Computed values

gas-phase ion-pair formation e⁻ + AlCl(NMe3) → AlCl⁻ + NMe3⁺ + e⁻ by ωB97M-V//ωB97X-D3(BJ) (remark: not checked against measurements) → 0 K thermochemical limit for the reaction 8.31 eV
bare TiN(100), reaction WCl5 → WCl4* + Cl* at a full inhibitor layer of aniline (bound by aniline → C6H6N* + ½ H2; 4.5 per nm²), less one molecule per cell,, 1.78 nm² cell by optB88-vdW//r2SCAN+rVV10 (remark: not checked against measurements) → energy of the adsorbed products relative to the separated reactants -3.90 eV
Ti-site co-substituted CaTiO3 perovskite (1 Y + 1 Nb, 8-f.u. cell), lowest-energy configuration found, zero stress, space group P1, pseudocubic axes a ≤ b ≤ c, single-domain response at 0 K and constant strain by r2SCAN+rVV10 with PBEsol's Born charges and ε∞ (remark: this method missed its lab check; the cell is polar, so this may be a frozen ferroelectric's response; r2SCAN+rVV10 overestimates undoped CaTiO3's permittivity) → mean static dielectric constant ε_0 141, ε_a(0) 186, static dielectric tensor component ε_bb 160, static dielectric constant along c 77.9
polar orthorhombic (Pca21) ZrO2 with Y on 3.12% of the cation sites and Ta on 3.12% of the cation sites, stress-free, one quasi-random Zr30YTaO64 cell, uniform polarization reversal with oxygen crossing the cation planes, through Pbcm by DFT-LDA (remark: not checked against measurements) → switching barrier E_b 131.4 meV per formula unit, total energy change on polarization reversal with the dopant configuration frozen 0.0 meV per formula unit, half the switched polarization along c 66.3 μC/cm2
surface formed when 1.7 Cl atoms per nm² are added to clean Si(100) with p(2×2) dimer buckling, recoil ejection of Cl from the surface, momentum imparted along the outward normal to the topmost atom, Cl, held to the surface by 1 Cl-Si bond, 1.18 nm² surface cell at 0 K by r²SCAN → d(Cl–Si) for the bond to the surface before the kick 2.07 Å, QTAIM charge of the kicked Cl atom prior to the kick -0.75 e
SiI adsorbed on the Si-terminated C54-TiSi2(111) surface precovered with 17.6 Si atoms/nm², simulation cell of 1.36 nm² in the surface plane by rev-vdW-DF2 (remark: this method missed its lab check on clean surfaces; the surface itself rearranges; the layer rearranges into a lower form than its reference; the layer has a lower arrangement that the search missed; the search may have missed a lower arrangement of the layer) → formation energy referenced to gas-phase SiH4, HI and H2 -1.93 eV, change in adsorption energy relative to the clean surface (positive = weaker binding) -0.80 eV
(101) surface of α-cristobalite SiO2 with 4.9 Q³ silanols/nm², band of the rock of CH3 bonded to N (mixed with the antisymmetric deformation of CH3 bonded to N; the highest in wavenumber of 3 such; one mode per cell) at the reacting site after the step O-H* + Mo(NtBu)2(NMe2)2 → O-Mo(NtBu)2(NMe2)* + HNMe2, lateral cell size 1.6 nm² by r2SCAN+rVV10 (remark: not checked against measurements; the product may have lower forms) → infrared intensity I_⊥ (per cell, field perpendicular to the surface plane) 3.5 km/mol
a 5-atom W cluster on Cu(111), lowest form found, unreacted with the surface by RPBE (remark: the same calculation in r2SCAN+rVV10 missed its lab check; rests on an intact structure that is metastable against reacting with the surface) → E_detach (one atom to an isolated adatom) 3.20 eV
glassy Si2N2O, reaction Si-N + H2O → Si-OH + H-N of one molecule with one Si-N bond, one representative bond, length 1.75 Å, reacting Si center with 1 O and 3 N neighbors, departing N with 3 Si at 87° and 134° relative to the bond by PBE0-D3(BJ) on r2SCAN+rVV10 geometries (remark: barely checked against measurements; a learned potential made the glass; other bonds change too; probably about 0.2 eV too low, to judge by coupled cluster on molecules; includes the molecule's move from another atom, where it may react more easily; the attacked bond doesn't fully break) → energy barrier relative to the most stable pre-reaction complex at the bond 2.42 eV
SiH2I2 + N2H4 → SiH2INHNH2 + HI (gas-phase protonolysis) by ωB97M-V//ωB97X-D3(BJ) → H(products) − H(reactants) at 298 K 8.5 kJ mol⁻¹, reaction Gibbs energy Δ_rG at 100 °C and 1 bar 11.4 kJ mol⁻¹, reaction Gibbs energy Δ_rG at 200 °C and 1 bar 11.9 kJ mol⁻¹, reaction Gibbs energy Δ_rG at 300 °C and 1 bar 12.3 kJ mol⁻¹, reaction Gibbs energy Δ_rG at 400 °C and 1 bar 12.5 kJ mol⁻¹
the gas-phase ion-pair formation e⁻ + Co(SiH3)(CO)3 → Co(SiH3)(CO)2⁻ + CO⁺ + e⁻ by B2GP-PLYP-D3(BJ)//ωB97X-D3(BJ) (remark: not checked against measurements; the double hybrid and the other functionals disagree; spin-contaminated) → 0 K thermochemical limit for the reaction 16.13 eV
hydroxylated m-HfO2(001) at a bridging OH coverage of 7.6 nm⁻², surface O atom (bonded to 2 Hf; accepting an H bond from N; 0.8 Å below the adsorbate-free surface's top heavy atom) beside reacted Hf(NMe2)4 (turned into C8H25HfN4 (with H from the slab, on Hf and O)), adsorption density 0.95 nm⁻² by r2SCAN+rVV10 (remark: other products may be lower) → minimum O–Hf bond length 1.98 Å, longest O–Hf bond 2.02 Å, length of the hydrogen bond accepted from nitrogen, measured between H and the acceptor 1.67 Å
bare W(110), B atom (bonded to 3 Cl, and to 3 W of the surface) of intact adsorbed BCl3, coverage 0.88 per nm² by PBEsol ΔSCF on r2SCAN+rVV10 geometries (remark: its lab check passed, but had no case like this; at best metastable, as a reacted form is lower) → boron 1s electron binding energy below the Fermi level after calibration against a single experimental peak 192.00 eV
4H-carborundum (P6_3mc, no. 186), Sn on the C site (Sn_C), polytype 4H, h site of the C sublattice, defect charge +1, spin moment 1 μ_B, 1×10²⁰ defects per cm³, excluding scattering by free carriers by HSE06 (partly with r2SCAN force constants) + T-matrix and Boltzmann transport (remark: the same calculation in r2SCAN missed its lab check on dopants that give free carriers; the defect's scattering is probably a little low; leaves out scattering by the defect's spin or reorientation; rough, as its electronic state depends on the k-points) → mean defect-induced phonon scattering rate at 2 THz 3.9 ns⁻¹, mean defect-induced phonon scattering rate at 3 THz 99 ns⁻¹, mean defect-induced phonon scattering rate at 4 THz 550 ns⁻¹, mean defect-induced phonon scattering rate at 6 THz 170 ns⁻¹, mean defect-induced phonon scattering rate at 8 THz 200 ns⁻¹, mean defect-induced phonon scattering rate at 12 THz 140 ns⁻¹
AlCl3 adsorbed on bare RuAl(110), coverage 1.00 per nm², intact by rev-vdW-DF2 (remark: the same calculation in r2SCAN+rVV10 missed its lab check; counts from the monomer, though the vapour can be largely dimers; at best metastable, as a reacted form is lower in r2SCAN+rVV10) → electronic adsorption energy ΔE_ads, exothermic negative -2.30 eV
the aqueous reaction H2O2 + GeH(SiH3)3 → H2O + Ge(OH)(SiH3)3, undissociated molecules at 1 mol/L in pure water, no explicit solvent by ωB97M-V/SMD//B3LYP-D4 (remark: checked against only a few measurements) → G(products) − G(reactants) at 25 °C -340.3 kJ mol⁻¹, ΔE_elec of reaction -356.9 kJ mol⁻¹
gaseous WHCl4, name: tetrachlorohydridotungsten by CCSD(T)//ωB97X-D3(BJ) (remark: not checked against measurements) → vertical ionization potential 8.31 eV, ionization energy (adiabatic) 8.16 eV, electron affinity (vertical) 2.47 eV, EA_adiab 3.15 eV, vertical detachment energy (VDE) of the anion 3.58 eV
aqueous cleavage of the Si-O bond of Si(CH2NH2)(OH)2-OSiH3 (a cluster model of a low-k film or a silane's monolayer) by HF, associative attack at 1 molar etchant, with 3 more water molecules included explicitly by ωB97M-V/SMD//B3LYP-D4 (remark: this method missed its lab check) → ΔG‡ component at 25 °C from the electronic energy in vacuum 22.8 kJ mol⁻¹, continuum solvation component of the Gibbs free energy barrier at 25 °C 15.9 kJ mol⁻¹, zero-point component ΔE_ZPE of the Gibbs activation energy at 25 °C 1.8 kJ mol⁻¹, thermal correction to ΔH‡ at 25 °C (ZPE not included) -3.1 kJ mol⁻¹, activation entropy term −TΔS‡ at 25 °C 10.1 kJ mol⁻¹
layered hexagonal (held flat) AlN, clamped to the wurtzite phase's (0001) plane at +2% biaxial strain by r2SCAN+rVV10 (remark: not checked against measurements) → total energy relative to the wurtzite-structure film 282.4 meV per formula unit
the transition state of the gas-phase silylation TaI5 + SiH4 → Ta(SiH3)I4 + HI, singlet path by ωB97X-D3(BJ) → magnitude of the imaginary vibrational frequency 42 cm-1, total Hirshfeld charge of the reactant 1 fragment 0.10 e
a-Ta2O5 with a surface OH coverage of 4.7 per nm², reaction O-H* + MoCl5 → O-MoCl4* + HCl at a full inhibitor layer of (dimethylamino)trimethylsilane (bound by SiMe3(NMe2) + H* → SiC3H9* + C2H7N; 3.9 per nm²), lateral cell area: 1.27 nm² by optB88-vdW//r2SCAN+rVV10 (remark: not checked against measurements; a surface atom is drawn up, over an unknown barrier; from a constrained structure, not a true saddle; one patch of a glass that a learned potential made; the slab has a lower form) → transition-state energy relative to the separated reactants 3.46 eV, E_TS − E_IS, with the adsorbed state as initial state (IS) 4.16 eV, inhibitor-induced shift in transition-state energy (inhibited minus uninhibited surface, each at its best site) 5.56 eV
bare Mo(110) surface, tetraisopropoxohafnium adsorbed, lateral cell area: 1.54 nm² by r2SCAN+rVV10 → molecular E_ads, negative for exothermic adsorption -3.72 eV
amorphous In-Zn-O with In:Zn = 1:3, O atom (bonded to 1 In and 3 Zn; to 1 In and 4 Zn without the defect; 2.61 Å from the defect) at an O vacancy (charge +2; the missing O was bonded to 1 In and 4 Zn; nearest metals Zn at 2.0 Å, Zn at 2.0 Å, In at 2.3 Å, Zn at 2.8 Å and Zn at 2.9 Å) by LAK on r2SCAN geometries (remark: such values missed their lab check; a learned potential made the glass) → C_Q(¹⁷O) -2.04 MHz
CuAu-type InMg, no grain boundaries, completely diffuse surface scattering, orientation average by RPBE + a Boltzmann size-effect model (remark: not checked against measurements; its bulk resistivity comes from a calculation that missed its lab check) → resistivity of a 5 nm wide square wire at 295 K 22.5 μΩ-cm, resistivity of a 10 nm wide square wire at 295 K 14.3 μΩ-cm, resistivity of a 20 nm wide square wire at 295 K 10.1 μΩ-cm, resistivity of a 50 nm wide square wire at 295 K 7.60 μΩ-cm
TiCpCl2 adsorbed on Al-terminated γ-TiAl(110) by rev-vdW-DF2 (remark: this method missed its lab check) → formation energy referenced to solid Ti and gas-phase CH4, HCl and H2 0.69 eV
the transition state of the gas-phase oxidative addition RhCp + Si2H6 → Rh(SiH3)2Cp, triplet path, step 2 of 2 by ωB97X-D3(BJ) → Si···Si separation for the bond broken by the reaction 2.33 Å, Mayer index for the Si–Si bond that undergoes scission 0.88, rhodium–silicon distance of the shorter bond formed during the reaction 2.38 Å, MBO of the shorter Rh–Si bond formed by the reaction 0.58, Rh-Si distance, longer of the reaction's new bonds 2.66 Å, Rh–Si bond order (Mayer) for the longer of the bonds formed in the reaction 0.33
interstitially incorporated O2 molecule in amorphous-phase Ga2O3, void-adjacent site where it sits as triplet O2 in charge state 0, neither O bonded to a metal by HSE06 (relaxed in HSE06) (remark: a learned potential made the glass; not checked against measurements, and a related check on crystals missed; one site in one model) → (2-/0) thermodynamic transition level below the conduction band edge 0.94 eV, (-/0) thermodynamic transition level below the conduction band edge 1.10 eV, (2-/-) thermodynamic transition level below the conduction band edge 0.78 eV
β-Si3N4(0001) with surface densities of 6.0 nm⁻² for NH2 and 6.0 nm⁻² for NH, band of the symmetric N-H stretch of hydrogen-bonded NH2 bonded to Hf and Si (one mode per cell) at the reacting site before the step N-HfCl3* + NH3 → N-HfCl2(NH2)* + HCl (earlier: HfCl4 binds at N-H and loses Cl as HCl), lateral cell size 1.5 nm² by GGA-PBEsol (remark: not checked against measurements) → infrared intensity I_⊥ (per cell, field perpendicular to the surface plane) 0.1 km/mol
layered hexagonal GaN co-doped with 25 cat% Mg and 25 cat% Ti, held flat, unstressed, disorder represented by a single Ga24Mg12Ti12N48 quasirandom cell by r2SCAN+rVV10 (remark: not checked against measurements) → energy above the wurtzite phase 143.7 meV per formula unit
gas-phase reaction GaF(OH)2 → GaF(OH) + OH by a collision-limit estimate on ωB97M(2)//PBE0-D3(BJ) (remark: not checked against measurements) → upper-limit estimate of log10(k_∞ / s⁻¹) at T = 200 °C -28.3, upper-limit estimate of log10(k_∞ / s⁻¹) at T = 300 °C -20.2, upper-limit estimate of log10(k_∞ / s⁻¹) at T = 400 °C -14.5
diamond-cubic Ge (Fd-3m), interstitial N by r²SCAN → Bader charge of the N atom in charge state -1 -1.47 e
reaction C2* → 2 C* on Si-terminated hexagonal MoSi2(10-11) by rev-vdW-DF2 (remark: not checked against measurements) → ΔE_rxn (species adsorbed separately) -0.60 eV